DFT-PBEsol run on α-cristobalite SiO2(101) with 4.9 single silanols per nm², band of the O-H stretch of weakly hydrogen-bonded OH bonded to Si (the higher in wavenumber of 2 such; one mode per cell) at the reacting site after the step Hf-O-H* + HfCl4 → Hf-O-HfCl3* + HCl (earlier: HfCl4 binds at O-H and loses Cl as HCl, then H2O replaces the grafted group's Cl with OH, releasing HCl (three times)), 1.6 nm² cell (remark: the product may have lower forms) finished: mean length of the bonds involved in the stretch = 0.981 Å
rev-vdW-DF2 run on (2×1) reconstruction of clean Si(001), band of the Si-As stretch of AsH2 bonded to Si (mixed with the motion of the slab's own bonds; one mode per cell) at the reacting site after the step AsH3(g) → AsH2* + H* (at the two atoms of one dimer (bare Si and bare Ge)), 2.4 nm² supercell (remark: the product may have lower forms) finished: mean length of the bonds involved in the stretch = 2.402 Å